orthorhombic cesium copper oxide CsCuO [Cmcm]; r2SCAN+rVV10; mh* along c 0.29 m₀; hole effective mass along b 7.1 m₀; m*h,a 9.6 m₀
tetragonal Ni5GaAl2 intermetallic [I4/mmm]; r2SCAN; formation enthalpy -0.45 eV atom⁻¹
Mg6Zn2Sn [Immm]; r2SCAN; electronic density of states N(EF) with SO coupling 0.36 per eV per atom
monoclinic cesium nickel vanadium bromide CsNiVBr6 [C2]; r2SCAN+U+rVV10; formation enthalpy -1.12 eV atom⁻¹
tetragonal palladium zinc arsenide Pd7ZnAs2 [I4/mmm]; r2SCAN; ⟨q_Bader⟩(Pd) -0.13 e; ⟨q_Bader⟩(Zn) 0.57 e; ⟨q_Bader⟩(As) 0.16 e
triclinic C24H20N2O10 [P1]; r2SCAN+rVV10; atomic volume 9.5 Å^3/atom
Zr5Si [Cmmm]; r2SCAN; D(EF) 1.37 per eV per atom
rhombohedral sodium barium neptunium oxide NaBa3NpO6 [R-3c]; r2SCAN+U; NN Np–O separation 2.16 Å; NN Na–O separation 2.51 Å; NN Ba–O separation 2.64 Å
orthorhombic barium gold phosphide Ba6Au5P [Immm]; r2SCAN; D(EF) 0.71 per eV per atom
monoclinic KBBr3 [P21/c]; r2SCAN+rVV10; size of the B NMR quadrupolar coupling CQ 2.30 MHz; highest NQR transition frequency for B 1.15 MHz
ScCmCl6 [C2]; r2SCAN+rVV10 shifted to the HSE06 gap; long-wavelength index of refraction 1.80; ε_inf 3.23; real part of the complex refractive index at 589 nm 1.83; long-wavelength birefringence 0.044; birefringence at 589 nm 0.049; Abbe number 33
monoclinic lanthanum osmium platinum bromide La4OsPtBr2 [P2/m]; r2SCAN+rVV10; D(EF) 0.32 per eV per atom
tetragonal magnesium zinc tin oxide Mg30ZnSnO32 [P4/mmm]; r2SCAN; average Bader volume per Mg atom 4.5 Å3; average Bader volume per Zn atom 8.5 Å3; average Bader volume per Sn atom 14.8 Å3; average Bader volume per O atom 14.2 Å3
monoclinic strontium palladium phosphide SrPd3P2 [C2/m]; r2SCAN; reflectance at 450 nm 39 %; reflectance at 550 nm 42 %; reflectance at 633 nm 55 %; reflectance at 650 nm 56 %
PtSe2 [Pbca]; r2SCAN+rVV10; mh* along c 0.34 m₀; hole effective mass along b 1.2 m₀; m*h,a 1.7 m₀
tetragonal NiRhPt intermetallic [I4mm]; r2SCAN; average Bader volume per Ni atom 10.2 Å3; average Bader volume per Rh atom 14.1 Å3; average Bader volume per Pt atom 16.1 Å3
tetragonal barium magnesium aluminum germanide BaMgAlGe2 [I-4m2]; r2SCAN; worst-axis resistivity scaling figure of merit ρ0 × λ 33.2 ×10⁻¹⁶ Ω m²
tetragonal potassium thallium cadmium fluoride K2TlCd2F7 [I4/mmm]; r2SCAN; atomic volume 17.7 Å^3/atom
tetragonal cobalt aluminum silicide Co2AlSi [P4/mmm]; r2SCAN; atomic volume 10.8 Å^3/atom
orthorhombic Sc2GeS4 [Pnma]; r2SCAN; main component Vzz of the EFG tensor at Ge -14.2 ×10²¹ V/m²; ηQ(Ge) 0.06; size of the Ge NMR quadrupolar coupling CQ 67.2 MHz; highest NQR transition frequency for Ge 11.2 MHz
rhombohedral rubidium lutetium oxide RbLuO2 [R-3m]; r2SCAN + SOC; r2SCAN band gap with spin-orbit coupling 3.61 eV
trigonal strontium zinc vanadium fluoride SrZnVF6 [P312]; r2SCAN+U; electron effective mass mn* (density of states) 0.36 m₀; conduction-band effective DOS at 300 K 5.3e+18 cm⁻³; energy distance to the next-lowest conduction band with the same spin orientation 2.22 eV; absolute energy difference between the majority- and minority-spin conduction band edges 0.15 eV; valence-band density-of-states effective mass 42 m₀; VB effective density of states at 300 K 6.9e+21 cm⁻³
trigonal Au4In2AlSn3 intermetallic [P3m1]; r2SCAN; NN Au–In separation 2.68 Å; NN Au–Al separation 2.69 Å; NN Au–Sn separation 2.78 Å
orthorhombic CaU(PO4)2 [Pnma]; HSE06; size of the largest magnetic moment inside any uranium atomic sphere 1.72 μB